- isolated neutral F–Al diatomic system, lowest-energy state found, zero impact parameter, as a function of c.m. collision energy: scalar-relativistic ωB97M-V (remark: not checked against measurements) minimum interatomic separation R_min in a collision at 1000 eV 0.3227 angstrom, minimum interatomic separation R_min in a collision at 3000 eV 0.1917 angstrom
- isolated neutral Sb–Lu diatomic system, lowest-energy state found, zero impact parameter, as a function of c.m. collision energy: scalar-relativistic ωB97M-V (remark: not checked against measurements) minimum interatomic separation R_min in a collision at 1000 eV 0.735 angstrom, minimum interatomic separation R_min in a collision at 3000 eV 0.541 angstrom
- an isolated pair of neutral N and Ni atoms, lowest electronic state found, head-on collision, by centre-of-mass energy: scalar-relativistic LDA (remark: not checked against measurements) minimum interatomic separation R_min in a collision at 1000 eV 0.3638 angstrom, minimum interatomic separation R_min in a collision at 3000 eV 0.2259 angstrom
- isolated neutral Rh–I diatomic system, lowest-energy state found, zero impact parameter, as a function of c.m. collision energy: scalar-relativistic ωB97M-V (remark: not checked against measurements) minimum interatomic separation R_min in a collision at 1 eV 1.942 angstrom, minimum interatomic separation R_min in a collision at 3 eV 1.861 angstrom, minimum interatomic separation R_min in a collision at 10 eV 1.695 angstrom, minimum interatomic separation R_min in a collision at 30 eV 1.487 angstrom, minimum interatomic separation R_min in a collision at 100 eV 1.225 angstrom, minimum interatomic separation R_min in a collision at 300 eV 0.975 angstrom
- isolated neutral Al–Ru diatomic system, lowest-energy state found, zero impact parameter, as a function of c.m. collision energy: scalar-relativistic r²SCAN (remark: not checked against measurements) minimum interatomic separation R_min in a collision at 1000 eV 0.515 angstrom, minimum interatomic separation R_min in a collision at 3000 eV 0.3449 angstrom
- isolated neutral Se–Hg diatomic system, lowest-energy state found, zero impact parameter, as a function of c.m. collision energy: scalar-relativistic CCSD(T) (remark: not checked against measurements) minimum interatomic separation R_min in a collision at 1 eV 2.045 angstrom, minimum interatomic separation R_min in a collision at 3 eV 1.896 angstrom, minimum interatomic separation R_min in a collision at 10 eV 1.678 angstrom, minimum interatomic separation R_min in a collision at 30 eV 1.445 angstrom, minimum interatomic separation R_min in a collision at 100 eV 1.177 angstrom, minimum interatomic separation R_min in a collision at 300 eV 0.943 angstrom
- isolated neutral Xe–La diatomic system, lowest-energy state found, zero impact parameter, as a function of c.m. collision energy: scalar-relativistic r²SCAN (remark: not checked against measurements) minimum interatomic separation R_min in a collision at 300 eV 1.038 angstrom, minimum interatomic separation R_min in a collision at 1000 eV 0.752 angstrom, minimum interatomic separation R_min in a collision at 3000 eV 0.538 angstrom
- isolated neutral H–Ge diatomic system, lowest-energy state found, zero impact parameter, as a function of c.m. collision energy: scalar-relativistic r²SCAN (remark: not checked against measurements) minimum interatomic separation R_min in a collision at 1 eV 1.085 angstrom, minimum interatomic separation R_min in a collision at 3 eV 1.013 angstrom, minimum interatomic separation R_min in a collision at 10 eV 0.863 angstrom, minimum interatomic separation R_min in a collision at 30 eV 0.670 angstrom, minimum interatomic separation R_min in a collision at 100 eV 0.4436 angstrom, minimum interatomic separation R_min in a collision at 300 eV 0.2885 angstrom
- isolated neutral Ti–Ba diatomic system, lowest-energy state found, zero impact parameter, as a function of c.m. collision energy: scalar-relativistic MP2 (remark: not checked against measurements) minimum interatomic separation R_min in a collision at 3 eV 1.939 angstrom, minimum interatomic separation R_min in a collision at 100 eV 1.137 angstrom, minimum interatomic separation R_min in a collision at 300 eV 0.871 angstrom, minimum interatomic separation R_min in a collision at 1000 eV 0.614 angstrom, minimum interatomic separation R_min in a collision at 3000 eV 0.4338 angstrom
- an isolated pair of neutral Cr and Hg atoms, lowest electronic state found, head-on collision, by centre-of-mass energy: scalar-relativistic ωB97M-V (remark: not checked against measurements) minimum interatomic separation R_min in a collision at 1000 eV 0.651 angstrom, minimum interatomic separation R_min in a collision at 3000 eV 0.4682 angstrom
- isolated neutral B–Pb diatomic system, lowest-energy state found, zero impact parameter, as a function of c.m. collision energy: scalar-relativistic PBE0 (remark: not checked against measurements) minimum interatomic separation R_min in a collision at 300 eV 0.653 angstrom, minimum interatomic separation R_min in a collision at 1000 eV 0.4384 angstrom, minimum interatomic separation R_min in a collision at 3000 eV 0.2859 angstrom
- isolated neutral Se–Ag diatomic system, lowest-energy state found, zero impact parameter, as a function of c.m. collision energy: scalar-relativistic MP2 (remark: not checked against measurements) minimum interatomic separation R_min in a collision at 1 eV 1.843 angstrom, minimum interatomic separation R_min in a collision at 3 eV 1.751 angstrom, minimum interatomic separation R_min in a collision at 10 eV 1.580 angstrom, minimum interatomic separation R_min in a collision at 30 eV 1.370 angstrom, minimum interatomic separation R_min in a collision at 100 eV 1.118 angstrom, minimum interatomic separation R_min in a collision at 300 eV 0.893 angstrom
- isolated neutral Co–Sn diatomic system, lowest-energy state found, zero impact parameter, as a function of c.m. collision energy: scalar-relativistic r²SCAN (remark: not checked against measurements) minimum interatomic separation R_min in a collision at 300 eV 0.853 angstrom, minimum interatomic separation R_min in a collision at 1000 eV 0.616 angstrom, minimum interatomic separation R_min in a collision at 3000 eV 0.4435 angstrom
- isolated neutral Cu–Pt diatomic system, lowest-energy state found, zero impact parameter, as a function of c.m. collision energy: scalar-relativistic r²SCAN (remark: not checked against measurements; lacks spin-orbit coupling, which matters here) minimum interatomic separation R_min in a collision at 1 eV 1.760 angstrom, minimum interatomic separation R_min in a collision at 3 eV 1.688 angstrom, minimum interatomic separation R_min in a collision at 10 eV 1.540 angstrom, minimum interatomic separation R_min in a collision at 30 eV 1.346 angstrom, minimum interatomic separation R_min in a collision at 100 eV 1.100 angstrom
- an isolated pair of neutral K and Zr atoms, lowest electronic state found, head-on collision, by centre-of-mass energy: scalar-relativistic PBE0 (remark: not checked against measurements) minimum interatomic separation R_min in a collision at 1000 eV 0.557 angstrom, minimum interatomic separation R_min in a collision at 3000 eV 0.3816 angstrom
- isolated neutral Be–Xe diatomic system, lowest-energy state found, zero impact parameter, as a function of c.m. collision energy: scalar-relativistic r²SCAN (remark: not checked against measurements) minimum interatomic separation R_min in a collision at 1 eV 2.389 angstrom, minimum interatomic separation R_min in a collision at 3 eV 1.938 angstrom, minimum interatomic separation R_min in a collision at 10 eV 1.528 angstrom, minimum interatomic separation R_min in a collision at 30 eV 1.204 angstrom, minimum interatomic separation R_min in a collision at 100 eV 0.857 angstrom, minimum interatomic separation R_min in a collision at 300 eV 0.605 angstrom
- an isolated pair of neutral Mg and Ga atoms, lowest electronic state found, head-on collision, by centre-of-mass energy: scalar-relativistic PBE0 (remark: not checked against measurements) minimum interatomic separation R_min in a collision at 1000 eV 0.4507 angstrom, minimum interatomic separation R_min in a collision at 3000 eV 0.2981 angstrom
- an isolated pair of neutral Cu atoms, lowest electronic state found, head-on collision, by centre-of-mass energy: scalar-relativistic MP2 (remark: not checked against measurements) minimum interatomic separation R_min in a collision at 1 eV 1.674 angstrom, minimum interatomic separation R_min in a collision at 3 eV 1.587 angstrom, minimum interatomic separation R_min in a collision at 10 eV 1.420 angstrom, minimum interatomic separation R_min in a collision at 100 eV 0.978 angstrom
- isolated neutral O–F diatomic system, lowest-energy state found, zero impact parameter, as a function of c.m. collision energy: scalar-relativistic PBE0 (remark: not checked against measurements; the basis may hold a barely bound electron too tightly) minimum interatomic separation R_min in a collision at 30 eV 0.763 angstrom
- an isolated pair of neutral Se and Sb atoms, lowest electronic state found, head-on collision, by centre-of-mass energy: scalar-relativistic r²SCAN (remark: not checked against measurements) minimum interatomic separation R_min in a collision at 1000 eV 0.669 angstrom, minimum interatomic separation R_min in a collision at 3000 eV 0.4721 angstrom
- isolated neutral K–Pd diatomic system, lowest-energy state found, zero impact parameter, as a function of c.m. collision energy: scalar-relativistic Hartree-Fock (remark: not checked against measurements) minimum interatomic separation R_min in a collision at 1 eV 2.174 angstrom, minimum interatomic separation R_min in a collision at 3 eV 1.891 angstrom, minimum interatomic separation R_min in a collision at 10 eV 1.587 angstrom, minimum interatomic separation R_min in a collision at 30 eV 1.326 angstrom, minimum interatomic separation R_min in a collision at 100 eV 1.041 angstrom, minimum interatomic separation R_min in a collision at 300 eV 0.809 angstrom
- isolated neutral Ge–Zr diatomic system, lowest-energy state found, zero impact parameter, as a function of c.m. collision energy: scalar-relativistic r²SCAN (remark: not checked against measurements; r2SCAN's free Zr atom has a configuration that isn't the lowest in CCSD(T)) minimum interatomic separation R_min in a collision at 1 eV 1.865 angstrom, minimum interatomic separation R_min in a collision at 3 eV 1.779 angstrom, minimum interatomic separation R_min in a collision at 10 eV 1.603 angstrom, minimum interatomic separation R_min in a collision at 30 eV 1.371 angstrom, minimum interatomic separation R_min in a collision at 100 eV 1.093 angstrom
- an isolated pair of neutral Li and Zn atoms, lowest electronic state found, head-on collision, by centre-of-mass energy: scalar-relativistic CCSD(T) (remark: not checked against measurements) minimum interatomic separation R_min in a collision at 1000 eV 0.266 angstrom, minimum interatomic separation R_min in a collision at 3000 eV 0.1576 angstrom
- isolated neutral V–I diatomic system, lowest-energy state found, zero impact parameter, as a function of c.m. collision energy: scalar-relativistic r²SCAN (remark: not checked against measurements; r2SCAN's free V atom has a configuration that isn't the lowest in CCSD(T)) minimum interatomic separation R_min in a collision at 1 eV 1.929 angstrom, minimum interatomic separation R_min in a collision at 3 eV 1.847 angstrom, minimum interatomic separation R_min in a collision at 10 eV 1.670 angstrom, minimum interatomic separation R_min in a collision at 30 eV 1.434 angstrom, minimum interatomic separation R_min in a collision at 100 eV 1.137 angstrom
- isolated neutral Ca–Cs diatomic system, lowest-energy state found, zero impact parameter, as a function of c.m. collision energy: scalar-relativistic MP2 (remark: not checked against measurements; less sure, as one determinant describes the pair poorly) minimum interatomic separation R_min in a collision at 10 eV 1.958 angstrom
- isolated neutral Be–Pb diatomic system, lowest-energy state found, zero impact parameter, as a function of c.m. collision energy: scalar-relativistic LDA (remark: not checked against measurements; lacks spin-orbit coupling, which matters here) minimum interatomic separation R_min in a collision at 1 eV 1.740 angstrom, minimum interatomic separation R_min in a collision at 3 eV 1.620 angstrom, minimum interatomic separation R_min in a collision at 10 eV 1.394 angstrom, minimum interatomic separation R_min in a collision at 30 eV 1.126 angstrom, minimum interatomic separation R_min in a collision at 100 eV 0.845 angstrom
- isolated neutral O–Mo diatomic system, lowest-energy state found, zero impact parameter, as a function of c.m. collision energy: scalar-relativistic PBE0 (remark: not checked against measurements) minimum interatomic separation R_min in a collision at 1000 eV 0.4369 angstrom, minimum interatomic separation R_min in a collision at 3000 eV 0.2853 angstrom
- isolated neutral Li–Tc diatomic system, lowest-energy state found, zero impact parameter, as a function of c.m. collision energy: scalar-relativistic r²SCAN (remark: not checked against measurements) minimum interatomic separation R_min in a collision at 300 eV 0.4995 angstrom, minimum interatomic separation R_min in a collision at 1000 eV 0.3183 angstrom, minimum interatomic separation R_min in a collision at 3000 eV 0.1842 angstrom
- isolated neutral N–Cr diatomic system, lowest-energy state found, zero impact parameter, as a function of c.m. collision energy: scalar-relativistic LDA (remark: not checked against measurements) minimum interatomic separation R_min in a collision at 1 eV 1.153 angstrom, minimum interatomic separation R_min in a collision at 3 eV 1.117 angstrom, minimum interatomic separation R_min in a collision at 10 eV 1.026 angstrom, minimum interatomic separation R_min in a collision at 30 eV 0.888 angstrom, minimum interatomic separation R_min in a collision at 100 eV 0.708 angstrom, minimum interatomic separation R_min in a collision at 300 eV 0.537 angstrom
- isolated neutral Br–Au diatomic system, lowest-energy state found, zero impact parameter, as a function of c.m. collision energy: scalar-relativistic MP2 (remark: not checked against measurements) minimum interatomic separation R_min in a collision at 1 eV 1.841 angstrom, minimum interatomic separation R_min in a collision at 3 eV 1.767 angstrom, minimum interatomic separation R_min in a collision at 10 eV 1.619 angstrom, minimum interatomic separation R_min in a collision at 30 eV 1.422 angstrom, minimum interatomic separation R_min in a collision at 100 eV 1.171 angstrom, minimum interatomic separation R_min in a collision at 300 eV 0.942 angstrom
- an isolated pair of neutral Mn and Rh atoms, lowest electronic state found, head-on collision, by centre-of-mass energy: scalar-relativistic Hartree-Fock (remark: not checked against measurements) minimum interatomic separation R_min in a collision at 3000 eV 0.4203 angstrom
- isolated neutral F–Sb diatomic system, lowest-energy state found, zero impact parameter, as a function of c.m. collision energy: scalar-relativistic CCSD(T) (remark: not checked against measurements) minimum interatomic separation R_min in a collision at 1000 eV 0.4859 angstrom, minimum interatomic separation R_min in a collision at 3000 eV 0.3173 angstrom